Computed values

amorphous InGaZnO4 of low density (5.53 g/cm³), O atom (bonded to 2 In and 1 Zn; 2.84 Å from the defect) at interstitial H (charge +1; as a hydroxyl; nearest metals Ga at 2.3 Å, Zn at 2.6 Å, Zn at 2.7 Å, Ga at 2.9 Å and In at 3.1 Å) by r²SCAN (remark: not checked against measurements; a learned potential made the glass; without the cell's charged background, about 0.2 eV higher per unit of positive charge; with the core hole its sign may differ) -> initial-state contribution to the O 1s binding energy shift from the average over O atoms in the defect-free film -0.26 eV, O 1s binding energy shift without final-state effects, relative to the same atom in the absence of the defect 0.23 eV
I substituting for one Ni atom at a depth of 4.2 Å in Al/Ni-terminated NiAl(110) by rev-vdW-DF2 (remark: this method missed its lab check on pure metals) -> E<sub>sub</sub> (I from HI(g) − ½ H<sub>2</sub>(g), Ni to FM bulk Ni) 5.94 eV
Ru(0001)-(2×2) with 0.25 ML of O in hcp sites, O atom (bonded to C and Hf, and to Ru of the surface; one of 2 alike) of intact adsorbed Hf(OMe)4, areal coverage of 0.99 per square nanometer by r2SCAN+rVV10 -> internuclear distance of the oxygen-carbon bond 1.43 Å, internuclear distance of the oxygen-hafnium bond 2.15 Å, r(O_ads–Ru_surf) 2.16 Å, Δz above the uppermost heavy atom of the adsorbate-free surface 0.9 Å
amorphous HfO<sub>2</sub> surface with an OH density of 6.7 nm⁻², reaction O-H* + Hf(NMe2)4 → O-Hf(NMe2)3* + HNMe2 (Hf(NMe2)4 = tetrakis(dimethylamido)hafnium) at a full inhibitor layer of (dimethylamino)trimethylsilane (bound by SiMe3(NMe2) + H* → SiC3H9* + C2H7N; 2.5 per nm²), 1.19 nm² supercell, gas pressure 10 Pa by transition-state theory on rev-vdW-DF2//r2SCAN+rVV10 (remark: not checked against measurements; one patch of a glass that a learned potential made; the top may be a constrained point on the way into the layer; with estimated vibrations) -> Arrhenius E<sub>a</sub> of the reaction from the adsorbed state at 250 °C 1.59 eV, log10(k/s⁻¹) from the adsorbed state at 250 °C -5.5, log10 of the probability of reaction per gas-surface collision at 250 °C -18.4
Cl-covered Si(001)-2×1, reaction BH3(g) + Cl* → BH2* + HCl(g) (exchange with a surface group; the two bonds swap partners) at a surface Ge atom next to Si, 2.36 nm² cell by r2SCAN+rVV10 (remark: its k-points omit Γ, so the gap may be too wide) -> vacuum-aligned lowest empty level of the slab after reaction and purge of any gaseous product -4.45 eV
Cu (space group Fm-3m), cleavage through a sheet of Al on Cu sites in the (111) plane, 4.52 Al per nm² or 1 per 4 primitive cells of the plane, neutral cell, cut between atomic planes 2.06 Å apart by RPBE on rescaled r2SCAN geometries (remark: not checked against measurements) -> relaxed work of separation W<sub>sep</sub> (both surfaces combined) 2.17 J/m²
second intermediate in the aqueous cleavage of the Si-N bond of Si(OSiH3)(NH2)2-NHSiH3 (a cluster model of silicon oxynitride) by F⁻, 3 further explicit waters, etchant at 1 mol/L, associative path; at this point: adduct by ωB97M-V/SMD//B3LYP-D4 -> Wiberg bond order (WBO) of the silicon–nitrogen bond to the leaving group 0.41, intrinsic atomic orbital (IAO) charge on the Si center 1.79 e, net atomic charge of the leaving N from IAO population analysis -0.96 e, Si-F Wiberg bond order (new bond) 0.48
crystalline Si(001) with a nitrided SiO<sub>2</sub> overlayer, Si atom (bonded to 3 O at 1.61 to 1.63 Å and 1 Se at 2.22 Å; bonded to the added Se; 1.7 Å into the amorphous SiO2 from the interface) at an N dangling bond (backed by two Si) with Se in place of the N (charge 0; 2.1 Å into the amorphous SiO2 from the interface) in a stack by r2SCAN ΔSCF on HSE06 geometries (remark: atoms' shifts narrowly missed their lab check; one small model of the interface; the frozen core made Si's shifts 12% too large in test molecules; includes this model's interface dipole) -> BE(Si 2p) − mean BE(Si 2p inside defect-free Si) 3.44 eV
CH<sub>2</sub>CHCH* dissociation to CH<sub>2</sub>CHC* + H* at the (111) surface of rhodium by RPBE//rev-vdW-DF2 -> activation barrier relative to the adsorbed reactant 0.38 eV
clean InN(10-10) surface, reaction Ga (adatom) + In (top layer) → Ga (top layer) + In (adatom) (an adatom's exchange into the top layer), surface cell area 1.61 nm² by r2SCAN+rVV10 (remark: not checked against measurements) -> activation barrier 1.03 eV, energy barrier of the reverse step 2.05 eV
formation of CH<sub>3</sub>C* and H* from CH<sub>3</sub>CH* on the Mo/N-terminated β-Mo<sub>2</sub>N(001) slab by r2SCAN+rVV10//rev-vdW-DF2 (remark: not checked against measurements) -> reaction energy E<sub>rxn</sub>, non-interacting separate adsorbates -0.61 eV
ordered Hf<sub>0.5</sub>Zr<sub>0.5</sub>O<sub>2</sub> (space group #4), S atom occupying an O lattice site, ordered alloy, Wyckoff position 2a, neighbors: 2 Zr + 1 Hf + 1 O, mean distance 2.21 Å, elemental reservoirs by HSE (remark: not checked against measurements) -> formation energy E<sub>f</sub> of the defect with charge -2 for a Fermi level at the top of the valence band 15.75 eV
the reaction HCl* + O* → OH* + Cl* on Ni/Si-terminated NiSi(010) (axes b < a < c) by r2SCAN+rVV10//rev-vdW-DF2 (remark: the same calculation in rev-vdW-DF2 missed its lab check) -> E<sub>a</sub> relative to separately adsorbed reactants 0.00 eV
the gas-phase reaction AsMeCl2 → AsCl2 + Me by PBE0-D3(BJ) -> R(As-C_LG) in the reactant, LG = leaving group 1.947 Å, Wiberg-Mayer bond order to the leaving group (total) 0.98, relaxed force constant of the bond that breaks 248 N/m, Bader charge of the leaving ligand in the reactant -0.22 e, unrelaxed electronic dissociation energy 300 kJ mol⁻¹
Sn-substituted GaAs (F-43m, 3.7% Sn occupancy on the Ga site, 8.1×10²⁰ cm⁻³), neutral dopants on a regular lattice, r2SCAN cell of the dopant-free crystal by r²SCAN (remark: not checked against measurements) -> difference in Fermi level depth in the conduction band (with SOC minus without, undoped host, rigid bands, equal electron count) -0.001 eV
4H-silicon carbide (space group #186), C interstitial complexed with a B atom occupying a Si lattice site, 4H polytype, charge 0, spin 1/2, on the hexagonal site of Si, about Cs symmetry, nucleus: C with 4 Si at 1.87 to 1.89 Å, 4.29 Å from the atom with the most spin, mean of 2 alike by DD-PBE0 on HSE06 geometries -> isotropic ¹³C hyperfine coupling constant 11.4 MHz, dipolar part of the ¹³C hyperfine interaction, (A∥ − A<sub>iso</sub>)/2 1.24 MHz, atomic spin population (Voronoi partitioning) 0.012 electrons